Crystal & Symmetry & Theory & Remark & ΔH$_{mix}$ relative to La$_2$ScAlO$_6$ (I4/m) and Bi$_2$ScAlO$_6$ (I4/m) [meV/atom] \\
\hline
La$_3$BiSc$_2$Al$_2$O$_{12}$ & P$\bar{4}$, no. 81 & PW91 & doubtful: it includes the strain energy of another functional's geometry & -0.857 \\
LaBiScAlO6 & I-4 & PW91 & doubtful: it includes the strain energy of another functional's geometry & -1.986 \\